Calculated properties

* SiH$_2$I$_2$* dissociation to SiHI$_2$* and H* on the Ni/Si-terminated NiSi(111) surface at a preadsorbed PF$_3$ coverage of 2.6 nm⁻², 1.16 nm² cell: rev-vdW-DF2 (remark: not checked against measurements; it may split as it lands; an adsorbed state may be short-lived) reaction energy (each species adsorbed separately) -1.46 eV